Computed values

At the rev-vdW-DF2 level, an ordered monolayer of the thiol C11H22S (R-SH → RS* + ½ H2, R = undec-10-enyl) on bare Rh(111) (4.6 molecules per nm², 2 per cell) (remark: this kind of calculation missed its lab check; such changes were mostly too negative) shows a Φ_coated − Φ_uncoated of -1.42 eV.
According to PBEsol on HSE06 geometries, C_O-Ta_Hf in ferroelectric orthorhombic hafnium(IV) oxide (charge 0, spin 1/2, on the O site with 3 Hf at a mean 2.10 Å, about C1 symmetry, nucleus: Hf with 6 O at 2.04 to 2.27 Å and 1 C at 2.24 Å, 2.24 Å from the atom with the most spin) (remark: hardly checked against measurements for such a metal; this charge is never the stable one; the electron may be partly the host's own; the isotropic part lacks core polarization) has an isotropic component of the ¹⁷⁷Hf hyperfine tensor of -8.21 MHz and a ¹⁷⁷Hf anisotropic hyperfine parameter b (A∥ = a + 2b) of 0.92 MHz.
At the HSE06-D3(BJ)//r2SCAN+rVV10 level, the reaction O-WF5* + AcOH → O-WF4(OAc)* + HF (co-reactant's ligand exchange; following O-H* + WF6 → O-WF5* + HF; the grafted W is bonded to one O of the surface) on α-cristobalite SiO2(101) with 4.9 single silanols per nm² (1.63 nm² cell) shows a calculated HOMO–LUMO gap of the thin slab before reaction (including surface states) of 4.51 eV, an ε_HOMO of the starting slab relative to the vacuum level of -9.41 eV, a position of the initial slab's lowest empty electronic state relative to E_vac of -4.90 eV, a calculated band gap Eg of the thin slab with surface states at the transition-state geometry of 4.31 eV, a calculated band gap of the thin slab after the reaction step (surface states included, any gas-phase product removed) of 4.29 eV and a slab HOMO energy vs. vacuum after reaction (any gas-phase product removed) of -8.87 eV.
According to transition-state theory on r2SCAN+rVV10, the etch step (*Ge)2GeBr2 → the surface without it + GeBr2(g) (GeBr2 leaving; once the site has reacted with 1 HBr) on Ge(111), with one Br on each top Ge atom (1.25 nm² cell) (remark: this method missed its lab check on barriers; includes the relief of any strain from the step before; includes the strain of a crowded layer) has a log10(k/s⁻¹) for barrier crossing at 25 °C of 8.2, a log10(k/s⁻¹) for barrier crossing at 250 °C of 10.6 and a log10(k/s⁻¹) for barrier crossing at 600 °C of 11.8.
At the optB86b-vdW on r2SCAN geometries level, vacancy-mediated Rh diffusion in tantalum disilicide (TaSi2) in P6_222 (on Si's site, paired with a vacancy of Si) (remark: not checked against measurements; activation energies built on it missed their lab check) shows an Em along [001] of 0.84 eV, an upper-bound activation energy for migration in three dimensions of 1.21 eV and an energy of the highest solute–vacancy exchange transition state above the lowest-energy solute–vacancy pair of 0.76 eV.
At the r2SCAN+rVV10 level, a shorted capacitor of polar (Pca21) ZrO2 (001) between W(110) electrodes (10 cation planes thick, bcc W strained to fit the film, abrupt single-domain model, polarization counted from cubic fluorite, planes counted from the interface that the polarization points away from) (remark: not checked against measurements) shows a polar cation–anion off-centring along the film normal in cation layer 2 of 0.28 Å, a polar cation–anion off-centring along the film normal in cation layer 3 of 0.30 Å, a polar cation–anion off-centring along the film normal in cation layer 4 of 0.30 Å, a polar cation–anion off-centring along the film normal in cation layer 5 of 0.30 Å, a polar cation–anion off-centring along the film normal in cation layer 6 of 0.30 Å and a polar cation–anion off-centring along the film normal in cation layer 7 of 0.31 Å.
At the r2SCAN with a full core hole level, the mean spectrum of 8 random O atoms in amorphous GaZnO_x (Ga/Zn = 1/1) (defect-free, quenched sample 7, 1 eV broadening, energy scale calibrated to ZnO's measured peak) (remark: not checked against measurements; a learned potential made the glass) shows a cross-section at the top of the only O K-edge NEXAFS peak of 1.11 Mb.
According to DD-PBE0, the molecular N2 interstitial defect in amorphous GaZnO (Ga/Zn = 1/2) (Fermi level at the conduction band minimum, against N2 gas) (remark: a learned potential made the glass; not checked against measurements; without dispersion) has a formation energy SD over void-adjacent sites (net charge 0) of 0.28 eV.
At the r2SCAN-D4//ωB97X-D3(BJ) level, an intermediate of the gas-phase ligand exchange Rh(acac)(cod) + SiH2Cl2 → RhH(cod) + SiHCl2OC(CH3)(CHC(CH3)(O)) (singlet, whose only reacting bonds are the old Rh-O and the new Rh-H, off the path; acac: acetylacetonate, cod: 1,5-cyclooctadiene) (remark: not checked against measurements) shows a H(298 K) − ΣH(free reactants, 298 K) of -30.7 kJ mol⁻¹.
According to r2SCAN+rVV10 on rescaled r2SCAN geometries, interstitial B in AuAl2 in Fm-3m (B takes a site of Au and pushes that atom out, under 1 bar each of B2H6 and H2, if no compound forms) (remark: not checked against measurements; the lowest interstitial has a host atom off its site, which may take a high barrier to reach) has a log10 of the boron solubility (atoms per host atom) at 100 °C of -27.9, a log10 of the boron solubility (atoms per host atom) at 400 °C of -12.8 and a log10 of the boron solubility (atoms per host atom) at 800 °C of -5.6.
At the HSE06 level, an N vacancy near the interface of Si4O5N2 on Si(001) (3.0 Å into the amorphous Si4O5N2 from interface 2, at a site bonded to 3 Si) (remark: one site in one model; the defect moves or rebonds away from this site; its rebonding leaves an atom further out short of a bond; this method missed its lab check) shows a Fermi contact coupling of 29Si at the atom carrying the most spin, charge state 0 of -384.3 MHz.
According to r2SCAN-D4//ωB97X-D3(BJ), the gas-phase dissociation Hf(NMe2)3(OSiH3) → Hf(NMe2)3 + SiH3O (remark: not checked against measurements) has a dissociation energy at 0 K of 5.96 eV.
At the r2SCAN level, an In atom (bonded to 5 O; 3.67 Å from the defect) at interstitial H (charge -1; as H on metal; nearest metals In at 1.8 Å, Ga at 1.9 Å, Zn at 2.5 Å, Zn at 3.2 Å and In at 3.3 Å) in a-In–Ga–Zn–O with cation ratio In:Ga:Zn = 2:1:3 (remark: not checked against measurements; a learned potential made the glass; usually not the lowest form at this charge; includes a lasting rearrangement of the glass; without the cell's charged background, about 0.2 eV higher per unit of positive charge; with the core hole its sign may differ) shows an initial-state indium 1s core-electron binding energy minus its mean value in the film without defects of -0.47 eV and an initial-state contribution to the In 1s binding energy shift, referenced to the same atom with no defect present of 0.02 eV.
According to HSE06, Na on Al's site in wurtzite AlN in P63mc (net spin 2 μB at charge +2 and 3 μB at charge +1) (remark: the spin is unsure; may be a broken-symmetry spin state; such energies were too low in their lab check) has a vertical photoluminescence energy for electron capture at charge +2 of 5.09 eV and a vertical optical ionization energy, hole to the valence band, initial charge state +2 of 0.50 eV.
According to rev-vdW-DF2//r2SCAN+rVV10, ZnEt2 adsorbed on bare zinc-blende ZnS(110) (coverage 0.82 per nm², intact) (remark: the same calculation in r2SCAN+rVV10 missed its lab check) has an E_slab+ads − E_slab − E_ads,free of -0.73 eV.
At the PBEsol level, the band of the antisymmetric Zn-O stretch of O bonded to Hf and two Zn (one mode per cell) at the reacting site before the step O-H* + O-HfCl3* → (O)2HfCl2* + HCl (earlier: HfCl4 binds at O-H and loses Cl as HCl) on OH-terminated amorphous InGaZnO4 (6.9 OH nm⁻²) (1.2 nm² cell) (remark: one small patch, and a learned potential made the glass) shows a mean bond length ⟨r⟩ of the stretching bonds of 1.964 Å.
According to r2SCAN, Fe_Si in titanium carbosilicide (Ti3SiC2) in P6_3/mmc has a net Bader charge of iron of -0.55 e, a magnetic moment on the Fe atom of 2.65 Bohr magnetons, a relaxation volume of 2.8 Å³, a closest Fe-Ti contact of 2.73 Å and a closest Fe-Si contact of 2.82 Å.
At the DD-r2SCAN level, Pd_Si-H_i in diamond cubic elemental silicon (in its lowest form at each charge) shows a minimum principal component of the elastic dipole tensor, charge state +1, Fermi level at the valence band maximum (positive for expansion) of -5.0 eV, an intermediate principal value of the elastic dipole tensor (positive = expansive) for charge state +1, Fermi level at the VBM of -4.8 eV and a largest eigenvalue of the defect force-dipole tensor at charge +1, with the Fermi level at the valence band edge (positive when the defect expands the lattice) of 11.9 eV.
According to r2SCAN molecular dynamics, one impact of a neutral 15 eV Ar atom on GaN(0001) covered with ¾ Cl per top-layer Ga (incident along the normal, aimed at a point 0.1 Å from the middle of the widest gap between the top atoms, on a line that passes 0.89 Å from Ga 0.1 Å below the top and 0.96 Å from N 0.7 Å below the top, slab at 0 K, at the moment of the greatest force on the projectile) (remark: one trajectory, not a mean) has a net force on the projectile of 16.0 eV/Å, a distance between the projectile and the nearest Ga atom of 1.81 Å, a projectile depth below the topmost host atom (negative if above) of -1.13 Å and an E_kin of the projectile of 2.87 eV.
At the HSE06 level, H_i in tetragonal lead(II) titanate (with the pure elements as reservoirs) (remark: a lower state may be missing; not checked against measurements) shows a formation energy for EF in the middle of the band gap of 0.15 eV.
At the RPBE level, interstitial H in the Σ5 (310)[001] symmetric tilt GB of CaF2-structured CoSi2 (one solute atom per 0.89 nm²) (remark: not checked against measurements; the fracture surfaces are metastable; the host has moments that may be an artifact) shows a change in Griffith work of interfacial separation per solute atom (Rice-Wang, negative if embrittling), solute at the energetically preferred site on either fracture surface of -0.87 eV.
At the r2SCAN level, an O atom (bonded to 3 In and 1 Zn; 3.81 Å from the defect) at interstitial H (charge +1; as a hydroxyl; nearest metals Zn at 2.4 Å, In at 2.6 Å, In at 2.8 Å, In at 2.8 Å and In at 3.4 Å) in amorphous In-Zn oxide (In:Zn = 2:1) (remark: not checked against measurements; a learned potential made the glass; includes a lasting rearrangement of the glass; without the cell's charged background, about 0.2 eV higher per unit of positive charge; with the core hole its sign may differ) shows an initial-state oxygen 1s core-electron binding energy minus its mean value in the film without defects of -0.08 eV and an initial-state contribution to the O 1s binding energy shift, referenced to the same atom with no defect present of 0.04 eV.
At the LAK with a full core hole on r2SCAN geometries level, an O atom (neighbours Ga at 2.04 Å (which has 5 O), In at 2.21 Å (6 O), In at 2.27 Å (6 O), In at 2.29 Å (6 O)) in a-In–Ga–Zn–O with cation ratio In:Ga:Zn = 2:1:2 (defect-free, quenched sample 7, 1 eV broadening, energy scale calibrated to ZnO's measured peak) (remark: such values missed their lab check; a learned potential made the glass) shows an O K-edge XANES onset energy at σ = 0.25 Mb of 531.53 eV, an O K-edge absorption centroid position in the 528–548 eV window of 538.25 eV, a X-ray absorption peak energy Ep (O K edge, 1st of 2 peaks) of 533.9 eV and a photon energy of O K-edge absorption peak 2 of 2 of 538.6 eV.
According to optB88-vdW on rev-vdW-DF2 geometries, an ordered monolayer of the amine C8H19N (R-NH2 → RNH2*, R = octyl) on adsorbate-free Pd(111) surface (4.36 molecules per nm², 2 per cell) (remark: this kind of calculation missed its lab check; r2SCAN+rVV10's magnetism here may be an artefact; such changes were mostly too negative; noisy by about 0.05 eV) has a Φ_coated − Φ_uncoated of -2.91 eV.